Simulation summary

Crystal, System, Functional, Remark, "O 1s BE (vs. E_vac of the adsorbate-free surface, one-point calibration to experiment) [eV]", O 1s binding energy shift relative to the substrate peak [eV]
"silanol-terminated SiO2 (α-cristobalite, (101) face) with 4.9 single ≡Si–OH sites per nm²", "O atom (in C6H21HfN3O4Ta; bonded to Ta and Hf) of the adsorbed product of the step Ta-O-H* + Hf(NMe2)4 → Ta-O-Hf(NMe2)3* + HNMe2 (earlier: TaCl5 binds at O-H and loses Cl as HCl, then H2O replaces the grafted group's Cl with OH, releasing HCl (four times)), adsorbed at a surface density of 0.61 × 10¹⁴ per cm²", HSE06 ΔSCF on r²SCAN+rVV10 geometries, "its lab check passed, but had no case like this; the product may have lower forms", 536.35, -1.60
"hydroxylated α-Al2O3(0001), with 15.3 bridging OH per nm²", "surface O atom (bonded to 2 Al, and to Hf of the adsorbate; 0.1 Å below the adsorbate-free surface's top heavy atom; one of 2 alike) beside the adsorbed product of the step O-H* + O-HfCl3* → (O)2HfCl2* + HCl (earlier: HfCl4 binds at O-H and loses Cl as HCl), coverage 0.73 per nm²", HSE06 ΔSCF on r²SCAN+rVV10 geometries, "its lab check passed, but had no case like this; the product may have lower forms", 534.11, -0.04